Compound, Symmetry, System, Method, Result
InGa, P4/mmm, -, PBEsol, elastic shear modulus 7 GPa; elastic modulus (E) 20 GPa
Cs₃In₂As₃ (cesium indium arsenide), #12, -, HSE06, calculated minimum direct band gap 1.65 eV
BaLi₂Nd₂Sc₂Te₆, #166, -, r2SCAN, width of the photon-energy interval showing hyperbolic behaviour 0.54 eV; chroma C* 23; perceptual lightness L* 43; CIELAB a* 21; b* component in CIE L*a*b* color space -10; smallest principal value of ħω_p 0.77 eV
Rb₂ZnI₄ (rubidium zinc iodide), #11, -, r2SCAN+rVV10, net spin moment 0.00 Bohr magnetons per atom
ordered Mg₀.₅Hg₀.₂₅Zn₀.₂₅Se, #121, -, r2SCAN+rVV10, theoretical density 5.09 g/cm^3; energy above the lowest-energy combination of other phases 29 meV/atom; E_coh 3.09 eV per atom
TlScSe2, P63/mmc, -, HSE06, net spin moment 0.00 Bohr magnetons per atom
SrBe₁₅O₁₆ (strontium beryllium oxide), #143, -, r2SCAN, theoretical density 3.16 g/cm^3; E_coh 6.17 eV per atom
ordered Sn₀.₂Ge₀.₈Te, #160, "temperature: 600, bands: hse06, carriers: holes, doping: 19", phonons at Γ and the response to a field (r2SCAN+rVV10), "relative permittivity εr (static, AMSET input) 109.1; ħω_po 18 meV"